DFT results

Cu2ZnSnS4 (space group P-42c) was studied in HSE06 with spin–orbit coupling, where its thermopower S (undoped, T = 900 K) equals -384 μV K⁻¹.

Within r2SCAN+rVV10, BaCa2As2 (space group P-3m1) is found to have a formation energy of -1.42 eV per atom.

Within HSE06 hybrid DFT, MnC2O4·2H2O (space group C2/c) is found to have a high-frequency dielectric constant of 2.51, a refractive index (RI) of 1.58, a linear birefringence of 0.233, a reflectance in the transparent region below the gap of 0.051 and a high-frequency polarizability α_∞ of 9.68 Å³ per formula unit.

Zr3Al4C6 (space group R-3m) was studied in r2SCAN meta-GGA, where its T_c assuming an effective Coulomb repulsion μ* of 0.10 equals 0.00 K and its T_c assuming an effective Coulomb repulsion μ* of 0.16 equals 0.00 K.